Calculated properties

Crystal & Space group & System & Theory & Result \\
\hline
CaMg3SiN4 & I41/a & neutral N vacancy, site 16f at 0.09 0.42 0.18, N-rich & r²SCAN & E$_{form}$ 4.43 eV \\
orthorhombic Te$_2$SO$_7$ & No. 31 & (100)-oriented surface, top layer O, then Te & r2SCAN+rVV10 & displacement of surface oxygen atoms away from the middle of the slab 0.09 Å \\